At the DFT-HSE06 level, the (11-20) surface of In3PAs2 (P3m1) (4.3 Å film) shows an electron affinity of 3.3 eV. At the PET-MAD-S 1.6 (machine-learned potential) level, AlScInN3 (Imm2) shows a volume of 11 Å³ per atom. At the r²SCAN+rVV10 level, a (11-20)-oriented surface of titanium(II) sulfide (TiS) (P-6m2, #187) (4.9 Å thick film) (remark: doubtful: it includes the strain energy of another functional's geometry) shows a surface energy of 1.8 J/m². According to DFT-PBE, Hg substituting for Au (site 4 of 5) in Ag9Au5 (P3m1) (20% Hg) (remark: doubtful) has a density of states within about 0.4 eV of the Fermi level of 0.284 states/eV per atom.